Computed values

Calculations on cleavage of CH2OH* into CHOH* + H* on a D0₂₃ ZrAl3(110) slab terminated by Al with RPBE//rev-vdW-DF2 yield a forward activation barrier from the adsorbed reactant of 1.64 eV.

Calculations on the surface dissociation step SiH4* + * → SiH3* + H* on Si/Ti-terminated Ti5Si3(0001) with RPBE//rev-vdW-DF2 (remark: the program warned about an electronic state; it probably has a faster way to split) yield a forward activation barrier from the adsorbed reactant of 0.48 eV and an E_TS relative to the gas-phase reactant of -1.18 eV.

Calculations on the surface reaction RhCl(CO)* → RhCl* + CO* on the (011) face of MnP-type RhSi (lattice axes ordered b < a < c) with Si termination and 15.2 preadsorbed Si per nm² (simulation cell of 1.58 nm² in the surface plane) with RPBE//rev-vdW-DF2 (remark: an adsorbed state may be short-lived; the barrier may be too high, as the path starts above the reactants' lowest state) yield a forward activation barrier from the adsorbed reactant of 1.22 eV.

With optB88-vdW//rev-vdW-DF2, we obtain for the reaction Ir(Me-amd)(CO)2* → Ir(CO)2* + Me-amd* on Ir(111) precovered with 1.9 Me-amd per nm² (1.61 nm² cell, Me-amd: N,N'-dimethylacetamidinate) (remark: the same calculation in rev-vdW-DF2 missed its lab check on clean surfaces' barriers; DFT didn't follow the whole path) a forward activation barrier from the adsorbed reactant of 0.23 eV, an E_TS relative to the gas-phase reactant of -2.88 eV and a ΔE_TS relative to the clean surface (gas-phase reference for both) of 0.15 eV.

With optB88-vdW//rev-vdW-DF2, we obtain for the reaction Rh(CH2CHCHCH2)(Cp)* → Rh(Cp)* + CH2CHCHCH2* on Rh(211) precovered with 11.2 H per nm² (1.78 nm² cell) (remark: the same calculation in rev-vdW-DF2 missed its lab check on clean surfaces' barriers) a forward activation barrier from the adsorbed reactant of 0.08 eV and an E_TS relative to the gas-phase reactant of -2.59 eV.

Calculations on HCHO* dissociation to HCO* and H* on the Mo(110) surface with 2.3 preadsorbed EtCp ligands per nm² (simulation cell of 1.75 nm² in the surface plane) with RPBE//rev-vdW-DF2 yield a forward activation barrier from the adsorbed reactant of 0.55 eV and a reverse reaction barrier with respect to separately adsorbed products of 0.65 eV.

With optB88-vdW//rev-vdW-DF2, we obtain for the reaction Ni(CH2CHCH2)(Cp)* → Ni(CH2CHCH)(Cp)* + H* on Ni/Si-terminated NiSi(010) (axes b < a < c) (remark: the same calculation in rev-vdW-DF2 missed its lab check) a forward activation barrier from the adsorbed reactant of 0.86 eV and an E_TS relative to the gas-phase reactant of -1.71 eV.

With RPBE//rev-vdW-DF2, we obtain for the (CH3)2NNH2* → N(CH3)2* + NH2* step on acac-precovered Ru(0001) (2.5 acac nm⁻²) (1.59 nm² cell, acac: acetylacetonate) a forward activation barrier from the adsorbed reactant of 0.45 eV.

With rev-vdW-DF2, we obtain for the reaction AlH(iPr-amd)* → AlH* + iPr-amd* on Al/Cu-terminated η2-CuAl(001) (axes b < c < a) (iPr-amd: N,N'-diisopropylacetamidinate) (remark: this method missed its lab check; the barrier may be far too high, as the path may not begin at the reactant's lowest pose) a forward activation barrier from the adsorbed reactant of 0.95 eV.

With r2SCAN+rVV10//rev-vdW-DF2, we obtain for Ni(PF3)2(ads) → Ni(PF3)(ads) + PF3(ads) on Ni2Al3(10-11) with Al termination (remark: the same calculation in rev-vdW-DF2 missed its lab check) a forward activation barrier from the adsorbed reactant of 1.28 eV.

With optB88-vdW//rev-vdW-DF2, we obtain for the reaction TiCp2* → Ti(Cp)* + (Cp)* on Si-terminated TiSi(210) (axes b < c < a) (remark: the same calculation in rev-vdW-DF2 missed its lab check; the surface itself rearranges; DFT didn't follow the whole path) a forward activation barrier from the adsorbed reactant of 0.68 eV.

Calculations on the reaction WO2Cl2* → WO2Cl* + Cl* on Si-terminated tetragonal WSi2(112) precovered with 5.6 I per nm² (1.24 nm² cell) with RPBE//rev-vdW-DF2 (remark: the surface itself rearranges; the layer rearranges into a lower form than its reference; an adsorbed state may be short-lived; the saddle has no imaginary mode on a rigid slab; counts from the reactant's rearranged layer; the top may be too high, as its layer is in a higher form than the reactant's; may include a further rebuilding of the surface; the reactant is unbound in this method, so this means little) yield a forward activation barrier from the adsorbed reactant of 0.53 eV.

Calculations on the reaction Al(CH3)2Cl* → Al(CH3)Cl* + CH3* on Al-terminated Al3Ta(110) precovered with 7.2 Br per nm² (1.4 nm² cell) with rev-vdW-DF2 (remark: this method missed its lab check on clean surfaces' barriers; the surface itself rearranges; the layer rearranges into a lower form than its reference; the barrier may be far too high, as the path may not begin at the reactant's lowest pose; counts from the reactant's rearranged layer; the top may be too high, as its layer is in a higher form than the reactant's; may include a further rebuilding of the surface) yield a forward activation barrier from the adsorbed reactant of 1.34 eV.

With r2SCAN+rVV10//rev-vdW-DF2, we obtain for the decomposition of adsorbed SiI2N(C(CH3)(NCH3))(CH3) to adsorbed N,N'-dimethylacetamidinate and adsorbed SiI2 over the Co/Si-terminated (110) surface of CoSi2 (Me-amd: N,N'-dimethylacetamidinate) (remark: the same calculation in rev-vdW-DF2 missed its lab check) a forward activation barrier from the adsorbed reactant of 0.45 eV.

With r2SCAN+rVV10//rev-vdW-DF2, we obtain for PO_ads → O_ads + P_ads on the (111) surface of platinum (remark: the same calculation in rev-vdW-DF2 missed its lab check) a forward activation barrier from the adsorbed reactant of 2.33 eV.

With RPBE//rev-vdW-DF2, we obtain for the reaction Si3H8* → SiH3SiH2SiH2* + H* on Si-terminated tetragonal MoSi2(112) precovered with 4.0 PF3 per nm² (1.24 nm² cell) (remark: the surface itself rearranges; the layer rearranges into a lower form than its reference; an adsorbed state may be short-lived; the layer has a lower arrangement that the search missed; counts from the reactant's rearranged layer; the top may be too high, as its layer is in a higher form than the reactant's; the search may have missed a lower arrangement of the layer; the reactant is unbound in this method, so this means little) a forward activation barrier from the adsorbed reactant of 0.49 eV.